First-principles data

When an O atom (neighbours Zn at 1.94 Å (which has 4 O), Zn at 1.97 Å (4 O), Zn at 2.03 Å (4 O), Zn at 2.07 Å (5 O)) in a-GaZnO (Ga:Zn = 1:5) (defect-free quenched configuration #4, spectral broadening 1 eV, measured ZnO peak used as the energy calibration standard) is calculated with LAK with a full core hole on r²SCAN geometries (remark: not checked against measurements; a learned potential made the glass), the cross section at the 1st of 3 maxima in the O K-edge NEXAFS spectrum is 1.05 Mb, the cross section at the 2nd of 3 maxima in the O K-edge NEXAFS is 0.99 Mb and the O K-edge absorption cross section at the 3rd of 3 peaks is 0.38 Mb. When an O atom (of a hydroxyl; neighbours Ga at 1.89 Å (which has 4 O), Zn at 2.03 Å (4 O); H at 0.999 Å; 1.0 Å from the defect) at interstitial H (charge +1; as a hydroxyl; nearest metals Ga at 2.4 Å, Zn at 2.4 Å, Zn at 2.5 Å, Zn at 2.9 Å and Zn at 3.0 Å) in a-GaZnO (Ga:Zn = 1:2) (broadened by 1 eV, energy scale aligned to the experimental peak of ZnO) is calculated with LAK with a full core hole on r²SCAN geometries (remark: not checked against measurements; a learned potential made the glass; includes a lasting rearrangement of the glass), the cross section at the 1st of 2 maxima in the O K-edge NEXAFS spectrum is 1.27 Mb and the cross section at the 2nd of 2 maxima in the O K-edge NEXAFS is 0.58 Mb. We ran r²SCAN with half a core hole on an O atom (of a hydroxyl; neighbours Ga at 1.90 Å (which has 4 O), Zn at 2.14 Å (4 O), Zn at 2.33 Å (4 O); H at 0.989 Å; 0.99 Å from the defect) at interstitial H (charge +1; as a hydroxyl; nearest metals Ga at 2.4 Å, Ga at 2.6 Å, Zn at 2.6 Å, Zn at 2.6 Å and Zn at 2.6 Å) in a-GaZnO (Ga:Zn = 1:1) (broadened by 1 eV, energy scale aligned to the experimental peak of ZnO) (remark: not checked against measurements; a learned potential made the glass; includes a lasting rearrangement of the glass) and found that its X-ray absorption cross section at the single peak of the oxygen K edge is 1.50 Mb. We ran r²SCAN with half a core hole on an O atom (neighbours Zn at 1.96 Å (which has 4 O), In at 2.10 Å (4 O), In at 2.24 Å (6 O), In at 2.37 Å (6 O)) in a-InGaZnO4 cooled at a rate of 270 × 10¹² K/s (defect-free quenched configuration #6, spectral broadening 1 eV, measured ZnO peak used as the energy calibration standard) (remark: not checked against measurements; a learned potential made the glass) and found that its cross section at the 1st of 2 maxima in the O K-edge NEXAFS spectrum is 1.12 Mb and its cross section at the 2nd of 2 maxima in the O K-edge NEXAFS is 0.97 Mb. We ran r²SCAN with a full core hole on an O atom (neighbours Ga at 1.83 Å (which has 4 O), Ga at 1.90 Å (5 O), Zn at 2.20 Å (5 O)) in amorphous In-Ga-Zn oxide (In:Ga:Zn = 1:4:1) (defect-free, quenched sample 4, rearranged to a lower form, 1 eV broadening, energy scale calibrated to ZnO's measured peak) (remark: not checked against measurements; a learned potential made the glass) and found that its cross section at the 1st of 3 maxima in the O K-edge NEXAFS spectrum is 1.44 Mb, its cross section at the 2nd of 3 maxima in the O K-edge NEXAFS is 0.62 Mb and its O K-edge absorption cross section at the 3rd of 3 peaks is 0.61 Mb. When an O atom (neighbours Ga at 1.83 Å (which has 5 O), Ga at 1.86 Å (5 O), In at 2.17 Å (6 O)) in a-InGaO (In:Ga = 1:2) (defect-free quenched configuration #6, spectral broadening 1 eV, measured ZnO peak used as the energy calibration standard) is calculated with r²SCAN with a full core hole (remark: not checked against measurements; a learned potential made the glass), the cross section at the 1st of 2 maxima in the O K-edge NEXAFS spectrum is 0.92 Mb and the cross section at the 2nd of 2 maxima in the O K-edge NEXAFS is 1.02 Mb. When an O atom (neighbours Ga at 1.90 Å (which has 5 O), Zn at 1.99 Å (4 O), Zn at 2.03 Å (4 O), In at 2.61 Å (6 O)) in amorphous 2:1:3 indium-gallium-zinc oxide (defect-free quenched configuration #1, spectral broadening 1 eV, measured ZnO peak used as the energy calibration standard) is calculated with LAK with a full core hole on r²SCAN geometries (remark: not checked against measurements; a learned potential made the glass), the cross section at the 1st of 3 maxima in the O K-edge NEXAFS spectrum is 1.07 Mb, the cross section at the 2nd of 3 maxima in the O K-edge NEXAFS is 0.82 Mb and the O K-edge absorption cross section at the 3rd of 3 peaks is 0.38 Mb.